At the LAK on r²SCAN geometries level, an O atom (bonded to 2 In and 1 Ga at 1.82 to 2.13 Å) in amorphous In-Ga-Zn oxide (In:Ga:Zn = 3:1:1) (defect-free, quenched sample 3) (remark: such values missed their lab check; a learned potential made the glass) shows a C_Q(¹⁷O) of 3.82 MHz.

According to ωB97M-V//r²SCAN+rVV10, the reaction O-Hf(NEtMe)3* + H2O2 → O-Hf(NEtMe)2(OOH)* + HNEtMe (co-reactant's ligand exchange; following O-H* + Hf(NEtMe)4 → O-Hf(NEtMe)3* + HNEtMe; the grafted Hf is bonded to one O and one OH of the surface) on α-cristobalite SiO2(101) with single silanols (one OH per surface Si) at 4.9 per nm² (cell cross-section 1.63 nm² parallel to the surface) (remark: r2SCAN+rVV10 missed its lab check on barriers; a barrierless path may exist) has a barrier height referenced to the adsorbed state of 0.26 eV, an ETS − E(separated reactants) of -0.46 eV, an Ea,rev (from adsorbed products) of 0.84 eV and an overall activation energy, largest rise from any state to a later one, with desorption included of 0.80 eV.

At the r²SCAN+rVV10 on r²SCAN geometries level, one impact of a neutral 6.8 eV Xe atom on bare Pt(111) surface (θi = 30° from the normal, impact parameters b1 = 1.38 Å and b2 = 1.86 Å (both top-layer Pt), Ts = 0 K, at F_max on the projectile) (remark: not checked against measurements; one trajectory, not a mean) shows an E_pot − E_pot(slab at rest, projectile at ∞) of 2.83 eV.

According to DD-PBE0, interstitial H in amorphous InGaZnO4 of low density (5.53 g/cm³) (remark: a learned potential made the glass; not checked against measurements; leaves out levels buried in the valence band; some of its traps are shallow in r2SCAN, and may ionise in a larger cell) has a standard deviation over sites of the filled Kohn-Sham defect level (charge -1, as a hydroxyl beside two trapped electrons) of 0.44 eV.

According to optB88-vdW//rev-vdW-DF2, atomic Si on W(110) (remark: the same calculation in rev-vdW-DF2 missed its lab check) has a formation energy with SiH4(g) and H2(g) as reference states of -1.15 eV.

According to ωB97M-V//ωB97X-D3(BJ), the fragmentation of gaseous RuBr4⁺ to RuBr3⁺ and a neutral Br atom (remark: not checked against measurements; a ground state's spin is unsure) has a dissociation energy (T = 0 K) of 1.90 eV.

According to transition-state theory on r²SCAN+rVV10, the reaction Si-CH3 + HCl → Si-Cl + CH4 of one molecule with one Si-CH3 bond in hydrogenated amorphous SiCN with 39 atomic percent hydrogen (simulated as Si36N22C28H54) (local environment of one bond selected as typical: 1.87 Å long, 1 H and 3 C on the attacked Si, 3 H and 1 Si on the outgoing C, whose other bonds lie at 105°, 113° and 114° to it) (remark: not checked against measurements; the glass is a bond-switching model; the highest of 2 saddles; a higher saddle may lie on the way; no tunnelling or back reaction) has a log10 of the attempt frequency in s⁻¹ at 900 °C, including the zero-point energy factor of 13.2.

At the r²SCAN+rVV10//rev-vdW-DF2 level, O3(a) → O2(a) + O(a) on the Ir(211) facet (remark: not checked against measurements; a stray imaginary mode, so a lower structure may lie near) shows a reaction energy E_rxn, non-interacting separate adsorbates of -3.12 eV.

According to r²SCAN on r²SCAN+rVV10 geometries, intact adsorbed Si(nPr)(OMe)3 on pristine Cu(111) (adsorbate coverage of 0.67 per nm²) has a work function with the adsorbate present of 3.89 eV.

According to PBE0-D3(BJ), the gas-phase reaction Mn(nacnac)2 → Mn(nacnac) + nacnac (nacnac: N,N'-dimethyl-2,4-pentanediiminato) has a d(Mn-N) to the leaving ligand in the reactant of 2.069 Å, a Wiberg-Mayer bond order to the leaving group (total) of 0.64, a sum of Bader atomic charges over the leaving ligand in the reactant of -0.71 e and an unrelaxed electronic dissociation energy of 446 kJ/mol.

According to ωB97X-D3(BJ), gaseous GeMeI3 (name: triiodo(methyl)germane) has a d(Ge–C) of 1.934 Å, a central atom–ligand distance d(Ge–I) of 2.477 Å, a ∠C–Ge–I of 110 deg and an I–Ge–I angle of 109 deg.

At the rev-vdW-DF2 on r²SCAN+rVV10 geometries level, Re/1H-MoS2 free-standing monolayer with one S2 double vacancy, both S atoms of a column removed (one Re atom) (remark: not checked against measurements; leaving the opening costs more) shows a penetration barrier through the sheet from the landing site of 2.22 eV.

At the r2SCAN level, nickel at the zirconium position (Ni_Zr) in monoclinic O2Zr [No. 14] (ground-state configuration in each charge state) (remark: the supercell may bias an open shell's anisotropy; not checked against measurements) shows a P_min (q = -1, EF at VBM), lowest principal value of the elastic dipole tensor Pij (P > 0 for expansion) of -9.6 eV, a middle principal elastic dipole moment at charge -1, Fermi level at VBM (sign convention: positive expands the crystal) of -1.6 eV and a highest principal component of the elastic dipole tensor, P_max (charge state -1, Fermi level at the valence band maximum, positive for expansion of the host) of 0.1 eV.

At the r2SCAN level, an added nitrogen atom in amorphous Ru50Ta50 (averaged over structural models, ZPE neglected) (remark: not checked against measurements; a learned potential made the glass) shows a solution energy per atom at the most stable site relative to N2 gas of -2.02 eV.

At the HSE06 ΔSCF on r²SCAN+rVV10 geometries level, a surface O atom (bonded to 2 Zn, and to Hf of the adsorbate; 0.2 Å below the adsorbate-free surface's top heavy atom) beside the adsorbed product of the step Hf(NMe2)3* → Hf(NMe2)2* + NMe2* (earlier: Hf(NMe2)4 dissociates at its bond to NMe2) on clean wurtzite ZnO(10-10) (adsorbate coverage of 0.75 per nm²) (remark: its lab check passed, but had no case like this; the product may have lower forms) shows an O 1s core-level binding energy (CLBE, from the surface's pre-adsorption vacuum level, aligned to one measured peak) of 535.67 eV and an EB(O 1s) − EB(substrate O 1s) of 0.30 eV.

At the LAK on r²SCAN geometries level, a Ga atom (neighbours O at 1.83, 1.84 and 1.87 Å; nearest metal In at 2.95 Å; 1.89 Å from the defect) with the most spin in its sphere at an O vacancy holding one H (charge 0; as H on metal; the missing O was bonded to 1 In and 2 Ga; nearest metals Ga at 1.9 Å, In at 1.9 Å, Ga at 2.1 Å, Ga at 3.1 Å and Ga at 3.6 Å) in amorphous 2:3:1 indium-gallium-zinc oxide (remark: a learned potential made the glass; this form is never the stable one in HSE06) shows a s-projected atomic spin population (PAW sphere) of 0.096 electrons, an atomic p spin population (PAW sphere) of 0.098 electrons and a local d spin magnetization in the PAW sphere of 0.006 electrons.

According to DD-r²SCAN, the fluorine–carbon complex (F_O–C_O) in o-HfO2 [No. 29] (ground-state configuration in each charge state) (remark: its two charges lie on unlike sites or axes; not checked against measurements) has an ε(+/-) − Ev of 3.30 eV, a pressure derivative of the (+1/-1) level position above the valence-band maximum of 2 meV/GPa and a d[EC − ε(+1/-1)]/dP of 9 meV/GPa.

According to HSE06-D3(BJ) on r²SCAN+rVV10 geometries, atomic chlorine (one atom) on free-standing single-layer graphene with one V_C defect (remark: barely checked against measurements) has an Eb (most stable site, vs. free atom, positive when bound) of 2.96 eV and an energy relative to ½ Cl2 (at its deepest site) of -1.64 eV.

According to rev-vdW-DF2, the reaction Al(C2H5)2Cl* → Al(C2H5)2* + Cl* on Al/Rh-terminated RhAl(110) (remark: this method missed its lab check) has an energy barrier for the surface reaction from the adsorbed initial state of 0.24 eV and an apparent activation energy relative to the gas-phase reactant of -1.56 eV.

According to TASK on r²SCAN geometries, monoclinic β-Ga2O3 (C2/m) with 1.11% of the O atoms replaced by Cl (6.3×10²⁰ cm⁻³) (periodic array of neutral dopants, site beside 3 Ga (1 of them tetrahedral), at the undoped r2SCAN lattice, no spin-orbit coupling) (remark: the same calculation in HSE06 missed its lab check) has a theoretical host band gap change from the same number of free electrons alone (jellium countercharge, no dopant atoms) of -0.024 eV, a shift of the absorption edge to higher energy in the dopant-free host with the same number of extra electrons in jellium of 0.761 eV, an electron optical mass in the jellium-doped pure host at equal carrier density of 0.405 m₀ and an unscreened plasma energy Ep of the undoped host with an equal conduction-electron density on a uniform positive background of 1.47 eV.

According to HSE06 (relaxed in HSE06), F on O's site in amorphous In-Ga-Zn oxide (In:Ga:Zn = 1:3:2) (at an O site originally bonded to Ga at 1.84 Å, Zn at 1.89 Å, In at 2.16 Å, Fermi level at the conduction band minimum, against ½F2 and ½O2) (remark: a learned potential made the glass; not checked against measurements; one site in one model; may include the glass's own relaxation) has an energy required to form the defect in charge state +1 of -0.56 eV.

According to optB88-vdW//rev-vdW-DF2, Al3Ni2(0001) surface [No. 164] (outer planes as cut: Ni/Al/Al/Ni at depths of 0.0/1.0/2.4/3.5 Å, axes: 4.0 × 4.0 × 4.9 Å) (remark: not checked against measurements) has a work function of 4.45 eV.

At the rev-vdW-DF2//r²SCAN+rVV10 level, the reaction Si-H* + SiH4 → Si-SiH3* + H2 on hydrogen-terminated silicon (110) surface with one H atom on each topmost Si (cell footprint 1.25 nm²) (remark: r2SCAN+rVV10 missed its lab check on barriers; a lower path may exist) shows a surface reaction barrier starting from the adsorbed state of 2.51 eV and an energy of the transition state with respect to the separated reactants of 2.35 eV.

According to r²SCAN on HSE06 geometries, zirconium at the aluminum position (Zr_Al) in alpha-Al2O3 (charge -1, spin 1, about C3 symmetry, nucleus: Al with 6 O at 1.82 to 2.01 Å, 3.45 Å from the atom with the most spin, mean of 3 alike) (remark: the isotropic part lacks core polarization) has an isotropic hyperfine parameter a for ²⁷Al of 9.19 MHz and a b(²⁷Al) = (A∥ − A_iso)/2 of 0.64 MHz.

At the RPBE-D3//r²SCAN+rVV10 level, SiHMe3 adsorbed on β-Si3N4(0001) with 6.0 NH2 and 6.0 NH per nm² (coverage 0.67 per nm², intact) (remark: not checked against measurements) shows a ΔE_ads (negative means binding) of -0.45 eV.

According to optB88-vdW//rev-vdW-DF2, PO* → O* + P* on Al/Co-terminated CoAl(110) (remark: not checked against measurements) has a reaction energy E_rxn, non-interacting separate adsorbates of -0.62 eV.

According to rev-vdW-DF2 with HSE06 band edges, interstitial C in cubic Sc2O3 [Ia-3] (with the pure elements as reservoirs) (remark: a lower state may be missing; not checked against measurements) has an energy of defect formation with the Fermi level at the gap centre of 4.83 eV and a favoured charge state with the Fermi energy at the middle of the band gap of 2 e.

At the scalar-relativistic r²SCAN level, a neutral Rh atom interacting with a neutral Pd atom in vacuum (lowest-energy state found, ratio of the interatomic potential to the unscreened nuclear repulsion) (remark: not checked against measurements) shows a screening function of the repulsive pair potential at 0.8 Å of 0.0150, a screening function of the repulsive pair potential at 0.9 Å of 0.00997, a screening function of the repulsive pair potential at 1 Å of 0.00674, a screening function of the repulsive pair potential at 1.1 Å of 0.00463, a screening function of the repulsive pair potential at 1.2 Å of 0.00319 and a screening function of the repulsive pair potential at 1.3 Å of 0.00215.

According to scalar-relativistic r²SCAN, a neutral Na atom interacting with a neutral V atom in vacuum (minimum-energy electronic state among those found) has a splitting between the two lowest-energy electron configurations found (R = 0.6 Å) of 0.56 eV, a splitting between the two lowest-energy electron configurations found (R = 0.7 Å) of 0.59 eV, a splitting between the two lowest-energy electron configurations found (R = 0.8 Å) of 0.80 eV, a splitting between the two lowest-energy electron configurations found (R = 0.9 Å) of 0.01 eV, a splitting between the two lowest-energy electron configurations found (R = 1 Å) of 0.90 eV and a splitting between the two lowest-energy electron configurations found (R = 1.5 Å) of 0.96 eV.

According to r²SCAN ΔSCF, the vacancy–oxygen complex (V_Se–O_Se) in 2H-Se2W (2H polytype, at the measured lattice, charge 0, atom: Se with 3 W at 2.52 to 2.56 Å and 1 O at 3.21 Å, 3.2 Å from the defect) (remark: such values missed their lab check, which had only other elements) has a change in selenium 3d binding energy from its perfect-crystal value of 0.05 eV, an initial-state component of the selenium 3d XPS chemical shift, referenced to the defect-free host of 0.08 eV and a ΔEB(Se 3d) due to final-state effects (vs. the pristine host) of -0.03 eV.

At the r²SCAN+rVV10 level, polar orthorhombic (Pca21) ZrO2 with Cd on 3.12% of the cation sites and compensating vacancies on 1.56% of the O sites (fully relaxed, one Zr31CdO63 SQS, uniform switching through the tetragonal P4_2/nmc structure) (remark: not checked against measurements) shows an activation barrier for ferroelectric switching of 32.1 meV per formula unit, a relative energy of the reversed state (initial state = 0, dopants not redistributed) of 10.2 meV per formula unit and a half the switched polarization along c of 49.3 μC/cm2.

At the r²SCAN ΔSCF on HSE06+D3(BJ) geometries level, the mean line of the regular Se atoms inside the monolayer WSe2 in a stack of amorphous HfO2/monolayer WSe2 stack (remark: one small model of the interface) shows a difference of the Se 3d binding energy from that of gaseous H2Se (the solid's counted from the valence band maximum of monolayer WSe2, and the gas's from the vacuum level) of -8.36 eV.